First-principles data

With GGA-PBEsol, we obtain for ZrCu4Ag (F-43m, no. 216) (at the r2SCAN equilibrium geometry) a ρλ at constant λ of 11.5 ×10⁻¹⁶ Ω m².
Calculations on SrIr2B2 (Fddd, no. 70) (crystal structure from r²SCAN, cell edges a, b, c in order of increasing length) with LAK yield a ρλ along the a axis at constant λ of 45.5 ×10⁻¹⁶ Ω m², a resistivity–mean free path product for transport along b, constant-λ approximation of 29.5 ×10⁻¹⁶ Ω m², a ρ₀λ product along c (constant mean free path approximation) of 70.5 ×10⁻¹⁶ Ω m² and a product of bulk resistivity and electron mean free path ρ0λ (constant λ, conductivity averaged over directions) of 42.8 ×10⁻¹⁶ Ω m².
Calculations on Sc4Ir7Ge6 (Im-3m, no. 229) (at the r2SCAN equilibrium geometry) with r2SCAN with spin–orbit coupling yield a ρλ at constant λ of 25.6 ×10⁻¹⁶ Ω m².
Calculations on BaIn (Cmcm, no. 63) (DFT-r2SCAN optimised structure, c0 < a0 < b0) with r²SCAN yield a ρλ along the a axis at constant λ of 57.7 ×10⁻¹⁶ Ω m², a resistivity–mean free path product for transport along b, constant-λ approximation of 69.1 ×10⁻¹⁶ Ω m², a ρ₀λ product along c (constant mean free path approximation) of 57.9 ×10⁻¹⁶ Ω m² and a product of bulk resistivity and electron mean free path ρ0λ (constant λ, conductivity averaged over directions) of 61.1 ×10⁻¹⁶ Ω m².
Calculations on SnMo6S8 (R-3, no. 148) (at the r2SCAN equilibrium geometry) with GGA-PBEsol yield a ρλ along the a axis at constant λ of 32.3 ×10⁻¹⁶ Ω m², a ρ₀λ product along c (constant mean free path approximation) of 25.7 ×10⁻¹⁶ Ω m² and a product of bulk resistivity and electron mean free path ρ0λ (constant λ, conductivity averaged over directions) of 29.7 ×10⁻¹⁶ Ω m².
Calculations on A15 Nb3Ga (at the r2SCAN equilibrium geometry) with GGA-PBEsol (remark: the lattice has imaginary phonons at 295 K in one or more functionals) yield a ρλ at constant λ of 7.38 ×10⁻¹⁶ Ω m².
Calculations on B2 ZrOs (at the r2SCAN equilibrium geometry) with r²SCAN yield a ρλ at constant λ of 19.8 ×10⁻¹⁶ Ω m².
With HSE, we obtain for TlCu2Te2 (I4/mmm, no. 139) (at the r2SCAN equilibrium geometry) a ρλ along the a axis at constant λ of 18.4 ×10⁻¹⁶ Ω m², a ρ₀λ product along c (constant mean free path approximation) of 102 ×10⁻¹⁶ Ω m² and a product of bulk resistivity and electron mean free path ρ0λ (constant λ, conductivity averaged over directions) of 25.4 ×10⁻¹⁶ Ω m².
With LAK, we obtain for ScNi2Si2 (I4/mmm, no. 139) (remark: not checked against measurements) a ρλ along the a axis at constant λ of 11.3 ×10⁻¹⁶ Ω m², a ρ₀λ product along c (constant mean free path approximation) of 6.62 ×10⁻¹⁶ Ω m² and a product of bulk resistivity and electron mean free path, averaged over current directions, with constant mean free path of 9.13 ×10⁻¹⁶ Ω m².
With GGA-PBEsol, we obtain for Nb5Ga3 (I4/mcm, no. 140) (at the r2SCAN equilibrium geometry) a ρλ along the a axis at constant λ of 31.4 ×10⁻¹⁶ Ω m², a ρ₀λ product along c (constant mean free path approximation) of 13.5 ×10⁻¹⁶ Ω m² and a product of bulk resistivity and electron mean free path ρ0λ (constant λ, conductivity averaged over directions) of 21.7 ×10⁻¹⁶ Ω m².
Calculations on Bi2Te3-type In2Te3 (at the r2SCAN equilibrium geometry) with LAK (remark: without dispersion, so weakly bound layers or chains may lie too far apart) yield a ρλ along the a axis at constant λ of 115 ×10⁻¹⁶ Ω m², a ρ₀λ product along c (constant mean free path approximation) of 47.6 ×10⁻¹⁶ Ω m² and a product of bulk resistivity and electron mean free path ρ0λ (constant λ, conductivity averaged over directions) of 78.3 ×10⁻¹⁶ Ω m².
Calculations on YCoAl2 (Cmcm) (r2SCAN structure, axes a < c < b) with r²SCAN yield a ρλ along the a axis at constant λ of 10.6 ×10⁻¹⁶ Ω m², a resistivity–mean free path product for transport along b, constant-λ approximation of 19.8 ×10⁻¹⁶ Ω m², a ρ₀λ product along c (constant mean free path approximation) of 12.8 ×10⁻¹⁶ Ω m² and a product of bulk resistivity and electron mean free path ρ0λ (constant λ, conductivity averaged over directions) of 13.4 ×10⁻¹⁶ Ω m².
With GGA-PBEsol, we obtain for RhPb2 (I4/mcm, no. 140) (at the r2SCAN equilibrium geometry) a ρλ along the a axis at constant λ of 13.8 ×10⁻¹⁶ Ω m², a ρ₀λ product along c (constant mean free path approximation) of 19.4 ×10⁻¹⁶ Ω m² and a product of bulk resistivity and electron mean free path ρ0λ (constant λ, conductivity averaged over directions) of 15.2 ×10⁻¹⁶ Ω m².
Calculations on Heusler Cu2ZrIn (at the r2SCAN equilibrium geometry) with HSE yield a ρλ at constant λ of 13.3 ×10⁻¹⁶ Ω m².
Calculations on BaAg5 (P6/mmm, no. 191) with RPBE (remark: not checked against measurements) yield a ρλ along the a axis at constant λ of 22.1 ×10⁻¹⁶ Ω m², a ρ₀λ product along c (constant mean free path approximation) of 9.04 ×10⁻¹⁶ Ω m² and a product of bulk resistivity and electron mean free path, averaged over current directions, with constant mean free path of 14.9 ×10⁻¹⁶ Ω m².
With RPBE, we obtain for AuCu3-type YSn3 (Pm-3m, no. 221) (remark: not checked against measurements; the phonons aren't converged) a ρλ at constant λ of 9.60 ×10⁻¹⁶ Ω m².
With HSE, we obtain for YGa2 (P6/mmm, no. 191) (at the r2SCAN equilibrium geometry) (remark: the lattice has imaginary phonons at 295 K in one or more functionals) a ρλ along the a axis at constant λ of 14.5 ×10⁻¹⁶ Ω m², a ρ₀λ product along c (constant mean free path approximation) of 18.2 ×10⁻¹⁶ Ω m² and a product of bulk resistivity and electron mean free path ρ0λ (constant λ, conductivity averaged over directions) of 15.5 ×10⁻¹⁶ Ω m².
With r2SCAN with spin–orbit coupling, we obtain for ScSn2 (I41/amd, no. 141) (at the r2SCAN equilibrium geometry) a ρλ along the a axis at constant λ of 13.5 ×10⁻¹⁶ Ω m², a ρ₀λ product along c (constant mean free path approximation) of 37.4 ×10⁻¹⁶ Ω m² and a product of bulk resistivity and electron mean free path ρ0λ (constant λ, conductivity averaged over directions) of 17.2 ×10⁻¹⁶ Ω m².
Calculations on LaPdCd (P-62m, no. 189) (at the r2SCAN equilibrium geometry) with GGA-PBEsol yield a ρλ along the a axis at constant λ of 22.7 ×10⁻¹⁶ Ω m², a ρ₀λ product along c (constant mean free path approximation) of 12.4 ×10⁻¹⁶ Ω m² and a product of bulk resistivity and electron mean free path ρ0λ (constant λ, conductivity averaged over directions) of 17.8 ×10⁻¹⁶ Ω m².
Calculations on Mg2Rh (I4/mmm, no. 139) (at the r2SCAN equilibrium geometry) with GGA-PBEsol yield a ρλ along the a axis at constant λ of 14.9 ×10⁻¹⁶ Ω m², a ρ₀λ product along c (constant mean free path approximation) of 10.8 ×10⁻¹⁶ Ω m² and a product of bulk resistivity and electron mean free path ρ0λ (constant λ, conductivity averaged over directions) of 13.2 ×10⁻¹⁶ Ω m².
With GGA-PBEsol, we obtain for BaAlGeF (P4/nmm, no. 129) (at the r2SCAN equilibrium geometry) a ρλ along the a axis at constant λ of 46.4 ×10⁻¹⁶ Ω m², a ρ₀λ product along c (constant mean free path approximation) of 12300 ×10⁻¹⁶ Ω m² and a product of bulk resistivity and electron mean free path ρ0λ (constant λ, conductivity averaged over directions) of 69.4 ×10⁻¹⁶ Ω m².
With LAK, we obtain for K2Cu5Te5 (Cmcm, no. 63) (crystal structure from r²SCAN, cell edges a, b, c in order of increasing length) (remark: without dispersion, so weakly bound layers or chains may lie too far apart) a ρλ along the a axis at constant λ of 18.8 ×10⁻¹⁶ Ω m², a resistivity–mean free path product for transport along b, constant-λ approximation of 2860 ×10⁻¹⁶ Ω m², a ρ₀λ product along c (constant mean free path approximation) of 188 ×10⁻¹⁶ Ω m² and a product of bulk resistivity and electron mean free path ρ0λ (constant λ, conductivity averaged over directions) of 51.0 ×10⁻¹⁶ Ω m².
With LAK, we obtain for YNi2Si2 (I4/mmm) (remark: not checked against measurements) a ρλ along the a axis at constant λ of 11.7 ×10⁻¹⁶ Ω m², a ρ₀λ product along c (constant mean free path approximation) of 8.60 ×10⁻¹⁶ Ω m² and a product of bulk resistivity and electron mean free path, averaged over current directions, with constant mean free path of 10.4 ×10⁻¹⁶ Ω m².
With r²SCAN, we obtain for SrNi2Al9 (P6/mmm, no. 191) (at the r2SCAN equilibrium geometry) a ρλ along the a axis at constant λ of 21.1 ×10⁻¹⁶ Ω m², a ρ₀λ product along c (constant mean free path approximation) of 15.7 ×10⁻¹⁶ Ω m² and a product of bulk resistivity and electron mean free path ρ0λ (constant λ, conductivity averaged over directions) of 19.0 ×10⁻¹⁶ Ω m².
Calculations on SrRu4Sb12 (Im-3) (r2SCAN structure) with LAK yield a ρλ at constant λ of 55.4 ×10⁻¹⁶ Ω m².
Calculations on A15 Nb3Si (Pm-3n, no. 223) (at the r2SCAN equilibrium geometry) with r²SCAN (remark: the lattice has imaginary phonons at 295 K in one or more functionals) yield a ρλ at constant λ of 9.36 ×10⁻¹⁶ Ω m².
Calculations on Re3B (Cmcm, no. 63) (after r2SCAN structural relaxation, unit cell with a < c < b) with r²SCAN yield a ρλ along the a axis at constant λ of 7.23 ×10⁻¹⁶ Ω m², a resistivity–mean free path product for transport along b, constant-λ approximation of 15.9 ×10⁻¹⁶ Ω m², a ρ₀λ product along c (constant mean free path approximation) of 8.30 ×10⁻¹⁶ Ω m² and a product of bulk resistivity and electron mean free path ρ0λ (constant λ, conductivity averaged over directions) of 9.33 ×10⁻¹⁶ Ω m².
With HSE, we obtain for YRh2Si2 (I4/mmm, no. 139) (at the r2SCAN equilibrium geometry) a ρλ along the a axis at constant λ of 20.5 ×10⁻¹⁶ Ω m², a ρ₀λ product along c (constant mean free path approximation) of 11.7 ×10⁻¹⁶ Ω m² and a product of bulk resistivity and electron mean free path ρ0λ (constant λ, conductivity averaged over directions) of 16.4 ×10⁻¹⁶ Ω m².
With LAK, we obtain for YCoGe2 (Cmcm, no. 63) (DFT-r2SCAN optimised structure, c0 < a0 < b0) a ρλ along the a axis at constant λ of 11.6 ×10⁻¹⁶ Ω m², a resistivity–mean free path product for transport along b, constant-λ approximation of 37.9 ×10⁻¹⁶ Ω m², a ρ₀λ product along c (constant mean free path approximation) of 9.34 ×10⁻¹⁶ Ω m² and a product of bulk resistivity and electron mean free path ρ0λ (constant λ, conductivity averaged over directions) of 13.7 ×10⁻¹⁶ Ω m².
Calculations on L12 LuPt3 (Pm-3m, no. 221) (at the r2SCAN equilibrium geometry) with GGA-PBEsol yield a ρλ at constant λ of 10.5 ×10⁻¹⁶ Ω m².
With r2SCAN with spin–orbit coupling, we obtain for Hf2Ga3 (Fdd2, no. 43) (DFT-r2SCAN optimised structure, c0 < a0 < b0) a ρλ along the a axis at constant λ of 22.6 ×10⁻¹⁶ Ω m², a resistivity–mean free path product for transport along b, constant-λ approximation of 25.3 ×10⁻¹⁶ Ω m², a ρ₀λ product along c (constant mean free path approximation) of 13.3 ×10⁻¹⁶ Ω m² and a product of bulk resistivity and electron mean free path ρ0λ (constant λ, conductivity averaged over directions) of 18.9 ×10⁻¹⁶ Ω m².
With GGA-PBEsol, we obtain for MgNi3B2 (P6422, no. 181) (at the r2SCAN equilibrium geometry) a ρλ along the a axis at constant λ of 51.3 ×10⁻¹⁶ Ω m², a ρ₀λ product along c (constant mean free path approximation) of 26.8 ×10⁻¹⁶ Ω m² and a product of bulk resistivity and electron mean free path ρ0λ (constant λ, conductivity averaged over directions) of 39.4 ×10⁻¹⁶ Ω m².